Simulation summary

Ta-Nb compound TaNb3 (Fm-3m), (110) slab, 4.7 Å thick layer; PET-OMAD-S (machine-learned potential); surface energy: 2.25 J/m²
In3Ga2As4Sb (Imm2), (100) surface, 8.5 Å film; DFT-r2SCAN (remark: doubtful: it includes the strain energy of another functional's geometry); surface energy: 0.53 J/m²
CoPtGeSi (P21), (100) surface, 9.6 Å film; DFT-r2SCAN (remark: doubtful: it includes the strain energy of another functional's geometry); surface energy: 0.78 J/m²
Nb2TaCN2 (Immm), (010) slab, 6.6 Å thick layer; r²SCAN+rVV10 (remark: doubtful: it includes the strain energy of another functional's geometry); surface energy: 1.77 J/m²
FePdSi2 (P21), (001) surface, 4.7 Å film; DFT-r2SCAN (remark: doubtful: it includes the strain energy of another functional's geometry); surface energy: 1.22 J/m²
B20 ruthenium monosilicide, (001) slab, 9.4 Å thick layer; AM05 (remark: doubtful: it includes the strain energy of another functional's geometry); surface energy: 2.41 J/m²
Mo-Ru compound MoRu (P-6m2), (11-20) slab, 8.2 Å thick layer; SevenNet-0 (machine-learned potential); surface energy: 2.89 J/m²
AlTi2N MAX phase, (11-20) slab, 5.9 Å thick layer; MACE-MPA-0 (machine-learned potential); surface energy: 2.17 J/m²
strontium palladium arsenide SrPd2As2 (P4/nmm), (100) slab, 4.5 Å thick layer; WC (remark: doubtful: it includes the strain energy of another functional's geometry); surface energy: 0.92 J/m²
ilmenite cadmium metastannate (R-3), (0001) slab, 15.0 Å thick layer; vdW-DF2 (remark: doubtful: it includes the strain energy of another functional's geometry); surface energy: 0.85 J/m²
B3N2As (C2/m), (100) slab, 10.8 Å thick layer; DFT (LDA) (remark: doubtful: it includes the strain energy of another functional's geometry); surface energy: 0.43 J/m²
lanthanum yttrium oxide (P3m1), (11-20) slab, 3.8 Å thick layer; PET-OMat-S (machine-learned potential); surface energy: 0.88 J/m²
B11 ZrAg (P4/nmm), (100) surface, 5.2 Å film; DFT-PBEsol; surface energy: 1.82 J/m²
magnesium cadmium oxide Mg3CdO4 (C2/m), (010) slab, 7.7 Å thick layer; SevenNet-0 (machine-learned potential); surface energy: 1.72 J/m²
rock-salt lanthanum arsenide, (110) slab, 10.9 Å thick layer; SevenNet-0 (machine-learned potential); surface energy: 1.04 J/m²
B1 lead sulphide, (001) slab, 12.0 Å thick layer; DFT-r2SCAN; surface energy: 0.17 J/m²
B20 cobalt monogermanide (P213), (001) slab, 11.6 Å thick layer; DFT-PBEsol (remark: doubtful: it includes the strain energy of another functional's geometry); surface energy: 1.64 J/m²
indium gallium antimonide InGaSb2 (P3m1), (11-20) slab, 8.9 Å thick layer; DFT (LDA) (remark: doubtful: it includes the strain energy of another functional's geometry); surface energy: 0.48 J/m²
WMo3N2 (Imm2), (100) surface, 6.3 Å film; PET-OMAD-S (machine-learned potential); surface energy: 2.04 J/m²
Co-Cu-Al compound CoCuAl2 (P4/mmm), (110) slab, 12.2 Å thick layer; DFT-r2SCAN (remark: doubtful: it includes the strain energy of another functional's geometry); surface energy: 1.77 J/m²
strontium cobalt phosphide SrCo2P2 (I4/mmm), (101) slab, 3.5 Å thick layer; DFT-PBEsol; surface energy: 1.39 J/m²
In2PAs (R3m), (11-20) surface, 4.2 Å film; MACE-MPA-0 (machine-learned potential); surface energy: 0.43 J/m²
TiAsTe (Immm), (100) slab, 3.5 Å thick layer; DFT-PBEsol; surface energy: 0.87 J/m²
Cd2PI (R3m), (11-20) surface, 8.7 Å film; DFT-PBEsol; surface energy: 0.26 J/m²